DFT results

Calculations on a neutral Si-on-Ge antisite (site 6 of 7) in Ge7SiSn8 in P3m1, no. 156 (48-atom cell) with r²SCAN+SOC (remark: doubtful) yield a DOS within ~0.4 eV of EF of 0.125 states/eV per atom.
With DFT (PBEsol), we obtain for a (110) film of ScHfZn2 (about 9 Å thick, with Zr for the outermost Hf) a WF of 3.94 eV.
Calculations on the (111) surface of Sc6Ga2N in Fm-3m (20.1 Å film) with hybrid DFT (HSE06) yield a WF of 3.86 eV.
With PET-OMat-S (machine-learned potential), we obtain for the (001) surface of Mn3Co2 in C2/c (5.8 Å film) a specific surface energy of 3.00 J m⁻².
Calculations on Al3La2Pd4Si in P-4m2, no. 115 with DFT (r2SCAN) yield a DOS within ~0.4 eV of EF of 0.591 states/eV per atom.
Calculations on NbPt2 in Immm with HISS yield a DOS within ~0.2 eV of EF of 0.406 states/eV per atom and an average Fermi velocity of 8.009 10⁵ m/s.
With DFT (r2SCAN), we obtain for Zr6SnBi2 in P-62m an average volume per atom of 23.7 Å³ per atom.
Calculations on the (010) surface of LaPd2RhSn3Y2 in Amm2, no. 38 (6.5 Å film) with hybrid DFT (HSE06) yield a calculated E_gap of 0.00 eV.
With DFT (PBEsol), we obtain for the (110) surface of manganese (Mn) in Pm-3n, no. 223 (8.5 Å film) (remark: doubtful) a net magnetic moment μ of 0.15 μB per atom.
Calculations on the (110) surface of Ti3Mo2Co in P4/mmm (8.7 Å film) with DFT (PBEsol) yield a DOS within ~0.2 eV of EF of 1.181 states/eV per atom and a largest local spin magnetic moment μ_spin of 0.000 Bohr magnetons.
With DFT (PBEsol), we obtain for As substituting for S (site 1 of 3) in HfSnS3Se in P-1 (1 in 12) (remark: doubtful: it includes the strain energy of another functional's geometry) a substitution energy of 1.81 eV.
Calculations on a neutral vacancy on the Cd sublattice in Cd2ORb2Se2 in C2/m, no. 12 (28-atom cell) with DFT (r2SCAN) (remark: doubtful: the moment doesn't fit the electron count, so bands are partly filled on this k-mesh) yield a total spin moment per cell of 1.328 Bohr magnetons and a largest local spin magnetic moment μ_spin of 0.780 Bohr magnetons.